DFT results

formula & symmetry & case & method & remark & surface energy σ [J/m^2] \\
\hline
FeMnGe & P$\bar{3}$m1, no. 164 & (01$\bar{1}$2) surface & DFT-r2SCAN & - & 1.34 \\
NiAlSb & F-43m & (110) surface, no spin & DFT-r2SCAN & - & 0.89 \\
AlIr$_{3}$Mn$_{4}$ & P4/mmm, no. 123 & (001) surface & DFT-r2SCAN & - & 1.53 \\
YCuS2 & P3m1 & (11-20) surface & DFT-r2SCAN & - & 0.75 \\
NbP & I4$_{1}$md, no. 109 & (107) surface & DFT-r2SCAN & - & 2.40 \\
ZrNb3Mn8 & P-4m2 & (103) surface & DFT-r2SCAN & - & 2.18 \\
Be$_{4}$P$_{2}$S & I$\bar{4}$m2, no. 119 & (105) surface & DFT-r2SCAN & - & 0.86 \\
CsK$_{4}$BaMg$_{8}$Ga$_{8}$(NO)F$_{48}$·2H$_{2}$O & P1, no. 1 & (1$\bar{1}$0) surface & DFT-r2SCAN & may be polar & 0.59 \\
Ni$_{3}$SiH & Pm$\bar{3}$m, no. 221 & (210) surface, without spin polarization & DFT-r2SCAN & - & 1.60 \\
AgHgSiF7 & I212121 & (114) surface & DFT-r2SCAN & perhaps lowered by a distortion & 0.25 \\
GaTi$_{4}$B$_{6}$ & P$\bar{6}$m2, no. 187 & (0001) surface & DFT-r2SCAN & - & 2.26 \\
Mn$_{2}$Nb & I4/mmm, no. 139 & (112) surface & r2SCAN+rVV10 & - & 2.51 \\
Mn2NbSb & I4/mmm & (211) surface & DFT-r2SCAN & - & 1.05 \\
LiCdBi & Pnma & (111) surface & r2SCAN+D4 & - & 0.45 \\
Ti$_{6}$NiN$_{7}$ & C2/m, no. 12 & (20$\bar{3}$) surface & DFT-r2SCAN & - & 1.40 \\
NiTh$_{4}$BC$_{2}$ & Amm2, no. 38 & (001) surface, without spin polarization & DFT-r2SCAN & - & 0.89 \\